DFT results

| crystal | symmetry | theory | formation energy [eV atom⁻¹] |
|---|---|---|---|
| TaPtSi2 | Pmn21 | PBEsol | -0.44 |